DFT results

Formula	Space group	Method	Formation energy referenced to the P-4m2 phases of K2NaLiTe2 and Rb2NaLiTe2 [meV/atom]
ordered Rb0.25K0.75Na0.5Li0.5Te	Fmm2, #42	DFT (PBEsol)	1.832